DFT results

Compound & Symmetry & measured & Functional & Bulk modulus [GPa] \\
\hline
ZrAu$_2$Zn & #225 & - & r2SCAN+rVV10 & 152 \\
zinc-blende ZnS & - & bulk modulus 77.1 GPa (cubic) & DFT (r2SCAN) & 79 \\
YCu26 & Fm-3m & - & DFT-PBEsol & 153 \\